Calculated properties

With RPBE + harmonic transition-state theory on rescaled rev-vdW-DF2 geometries and vibrations, we obtain for N migration at Cu(110) (toward the bulk) (1.8 N nm⁻², initial state: lowest-energy site ≤ 2.15 Å deep, final state: lowest-energy site 2.15–4.3 Å deep) (remark: the same calculation in rev-vdW-DF2 missed its lab check; a host atom moved far off its site; a whole plane shifted sideways, so it may depend on the slab's size) a rate constant at 200 °C expressed as log₁₀(k/s⁻¹) of 1.7, a rate constant at 300 °C expressed as log₁₀(k/s⁻¹) of 3.6 and a rate constant at 400 °C expressed as log₁₀(k/s⁻¹) of 5.0.
Calculations on inward diffusion of Si on ferromagnetic Ni (100) (1.8 Si atoms/nm², from the most stable surface site to the most stable site 2.15–4.3 Å below the surface) with rev-vdW-DF2 + harmonic transition-state theory (remark: not checked against measurements; the saddle leads to a state with a displaced host atom) yield a rate constant at 200 °C expressed as log₁₀(k/s⁻¹) of -22.8, a rate constant at 300 °C expressed as log₁₀(k/s⁻¹) of -16.6 and a rate constant at 400 °C expressed as log₁₀(k/s⁻¹) of -12.3.
With r²SCAN+rVV10 + harmonic transition-state theory on rescaled rev-vdW-DF2 geometries and vibrations, we obtain for H migration toward the surface in the Al-terminated γ-TiAl(110) slab (indices of the four-atom cell, the most weakly bound atom of an adsorbed layer of 10.2 H atoms/nm² (7 per cell), with the others left on the surface, from its most stable site up to 2.15 Å deep to that on the surface, no tunneling) (remark: not checked against measurements; the slab may have a lower magnetic state; rough, as the saddle is mainly a motion of other atoms) a rate constant at 200 °C expressed as log₁₀(k/s⁻¹) of 4.0, a rate constant at 300 °C expressed as log₁₀(k/s⁻¹) of 5.5 and a rate constant at 400 °C expressed as log₁₀(k/s⁻¹) of 6.6.
With r²SCAN+rVV10 + harmonic transition-state theory on rescaled rev-vdW-DF2 geometries and vibrations, we obtain for phosphorus ingress at the Si/Ti-terminated (0001) face of Ti5Si3 (2.1 × 10¹⁴ P atoms/cm², from the preferred adsorption site to the preferred site up to 2.15 Å below the surface) (remark: not checked against measurements; the slab may have a lower magnetic state) a rate constant at 200 °C expressed as log₁₀(k/s⁻¹) of -13.3, a rate constant at 300 °C expressed as log₁₀(k/s⁻¹) of -8.8 and a rate constant at 400 °C expressed as log₁₀(k/s⁻¹) of -5.7.
Calculations on N migration toward the Al/Ir-terminated (110) face of IrAl from just beneath it (N coverage 5.9 nm⁻² (3 per cell), least strongly bound atom, lowest-energy site at depth 2.15–4.3 Å → lowest-energy subsurface site at depth ≤ 2.15 Å, others stay on the surface) with r²SCAN+rVV10 + harmonic transition-state theory on rescaled rev-vdW-DF2 geometries and vibrations (remark: not checked against measurements; the layer reconstructs the surface, and other reconstructions may be lower; a whole plane shifted sideways, so it may depend on the slab's size) yield a rate constant at 200 °C expressed as log₁₀(k/s⁻¹) of 1.4, a rate constant at 300 °C expressed as log₁₀(k/s⁻¹) of 3.4 and a rate constant at 400 °C expressed as log₁₀(k/s⁻¹) of 4.8.
Calculations on migration of atomic oxygen into the Ir(211) stepped surface (most weakly bound O adatom at a coverage of 5.5 atoms/nm² (4 per cell), the rest remaining adsorbed, from its most stable surface site to its most stable subsurface site within 2.15 Å of the surface) with BEEF-vdW + harmonic transition-state theory on rescaled rev-vdW-DF2 geometries and vibrations (remark: not checked against measurements; the highest saddle may be that of a move along the surface; rough, as the saddle is mainly a motion of other atoms; the saddle leads to a state with a displaced host atom) yield a rate constant at 200 °C expressed as log₁₀(k/s⁻¹) of -9.3, a rate constant at 300 °C expressed as log₁₀(k/s⁻¹) of -5.4 and a rate constant at 400 °C expressed as log₁₀(k/s⁻¹) of -2.7.
Calculations on the reaction Hf-N + H2 → Hf-H + H-N of one molecule with one Hf-N bond in Hf2Si2O5N2 (amorphous) (for a single 2.05 Å bond selected for its low transition-state energy, attacked Hf coordinated by 4 O and 1 N, leaving N by 1 Si and 2 Hf at 99° and 122° to that bond) with transition-state theory on r²SCAN+rVV10 (remark: not checked against measurements; a learned potential made the glass; may be several orders of magnitude too high; the search is unsure in glasses with a metal; the attacked bond doesn't fully break; no tunnelling or back reaction) yield a base-10 logarithm of the unimolecular rate constant in s⁻¹ for reaction of the pre-reactive complex at 25 °C of 9.9 and a log10 per-bond rate (s⁻¹, equilibrated with 1 bar of gas, 25 °C) of -6.3.
Calculations on outward diffusion of N at the Al-terminated RuAl(100) surface (the most weakly bound atom of an adsorbed layer of 5.6 N atoms/nm² (4 per cell), with the others left on the surface, from its most stable site 2.15 to 4.3 Å deep to that up to 2.15 Å deep) with r²SCAN+rVV10 + harmonic transition-state theory on rescaled rev-vdW-DF2 geometries and vibrations (remark: not checked against measurements) yield a rate constant at 200 °C expressed as log₁₀(k/s⁻¹) of -8.3, a rate constant at 300 °C expressed as log₁₀(k/s⁻¹) of -4.6 and a rate constant at 400 °C expressed as log₁₀(k/s⁻¹) of -1.9.
Calculations on sulfur ingress at the Al/Co-terminated (110) face of CoAl (1.5 S atoms/nm², from the most stable surface site to the most stable site 2.15–4.3 Å below the surface) with RPBE + harmonic transition-state theory on rescaled rev-vdW-DF2 geometries and vibrations (remark: not checked against measurements; the saddle leads to a state with a displaced host atom) yield a rate constant at 200 °C expressed as log₁₀(k/s⁻¹) of -68.7, a rate constant at 300 °C expressed as log₁₀(k/s⁻¹) of -54.6 and a rate constant at 400 °C expressed as log₁₀(k/s⁻¹) of -44.7.
Calculations on diffusion of subsurface B toward the Si-terminated ZrSi2(021) surface (axes c < a < b, 1.6 B atoms/nm², from the most stable site within 2.58 Å below the surface to the most stable surface site) with RPBE + harmonic transition-state theory on rescaled rev-vdW-DF2 geometries and vibrations (remark: not checked against measurements; metastable, as a structure with a displaced host atom lies lower; the saddle leads to a state with a displaced host atom) yield a rate constant at 200 °C expressed as log₁₀(k/s⁻¹) of 8.5, a rate constant at 300 °C expressed as log₁₀(k/s⁻¹) of 9.3 and a rate constant at 400 °C expressed as log₁₀(k/s⁻¹) of 9.9.
Calculations on the reaction Si-O + H2S → Si-SH + H-O of one molecule with one Si-O bond in porous OSG low-k dielectric (SiCOH) with Si:CH3 = 3:2 (represented by Si27C18O45H54) (one site selected for low final-state energy, d(Si–O) = 1.63 Å, ∠Si–O–Si = 151°, attacked Si with 3 O and 1 C neighbors, leaving O with 2 Si) with transition-state theory on r²SCAN+rVV10 (remark: not checked against measurements; the glass is a bond-switching model; may be several orders of magnitude too high; rough, as the saddle's unstable mode wasn't resolved; no tunnelling or back reaction) yield a base-10 logarithm of the unimolecular rate constant in s⁻¹ for reaction of the pre-reactive complex at 25 °C of -21.6 and a log10 per-bond rate (s⁻¹, equilibrated with 1 bar of gas, 25 °C) of -22.3.
With RPBE + harmonic transition-state theory on rescaled rev-vdW-DF2 geometries and vibrations, we obtain for inward diffusion of N at the Mo/Si-terminated tetragonal MoSi2(110) surface (most weakly bound N adatom at a coverage of 9.3 atoms/nm² (5 per cell), the rest remaining adsorbed, from its most stable surface site to its most stable subsurface site within 2.15 Å of the surface) (remark: not checked against measurements; the layer reconstructs the surface, and other reconstructions may be lower; metastable, as a structure with another adatom moved lies lower; a whole plane shifted sideways, so it may depend on the slab's size) a rate constant at 200 °C expressed as log₁₀(k/s⁻¹) of 0.8, a rate constant at 300 °C expressed as log₁₀(k/s⁻¹) of 3.0 and a rate constant at 400 °C expressed as log₁₀(k/s⁻¹) of 4.5.